First-principles data

Compound; Space group; System; Functional; Result
cubic W; Im-3m; interstitial O paired with Al substituting for W, 108-atom host supercell; r²SCAN; Al–O interatomic distance (most energetically favourable geometry identified) 1.76 Å
first saddle point on the reaction path for Al–O bond rupture by H2SO4 in water-solvated Al(OH)2(H2O)-OAl(OH)2(H2O) (cluster model for Al2O3); -; "3 further explicit waters, etchant at 1 mol/L, its parts already together, a path on which the metal first binds the new group; at this point: Al-O forms and H transfer"; B3LYP-D4/C-PCM; "length of the Al–O bond to the leaving group 1.820 Å; magnitude of the imaginary wavenumber 92 cm^-1; length of the partially formed Al-O bond 2.467 Å; entering group–reaction centre–leaving group angle 82 degrees"